Calculated properties

DFT (r2SCAN) gives TlGeCl2F (P21/m) an effective hole mass mh* along the direction of largest mass of 4.52 m0, a separation ΔE between the top valence band and the next lower band at the hole band edge of 0.42 eV, a minimum CB to CB+1 separation ΔE_min around the CBM of 0.92 eV and a closest approach in energy of the top valence band to the next lower band around the VBM of 0.15 eV.
r2SCAN+rVV10 gives CdThTeO6 (No. 149) an effective hole mass mh* along the direction of largest mass of 4.74 m0, a separation ΔE between the top valence band and the next lower band at the hole band edge of 0.12 eV, a minimum CB to CB+1 separation ΔE_min around the CBM of 2.02 eV and a closest approach in energy of the top valence band to the next lower band around the VBM of 0.00 eV.
r2SCAN+rVV10 predicts that HgTi(AsO4)2 (No. 12) has an effective hole mass mh* along the direction of largest mass of 3.86 m0, a separation ΔE between the top valence band and the next lower band at the hole band edge of 0.82 eV, a minimum CB to CB+1 separation ΔE_min around the CBM of 0.39 eV and a closest approach in energy of the top valence band to the next lower band around the VBM of 0.25 eV.
DFT (r2SCAN) gives InOCl (Pmmn) an effective hole mass mh* along the direction of largest mass of 25.82 m0, a separation ΔE between the top valence band and the next lower band at the hole band edge of 0.00 eV, a minimum CB to CB+1 separation ΔE_min around the CBM of 2.50 eV and a closest approach in energy of the top valence band to the next lower band around the VBM of 0.00 eV.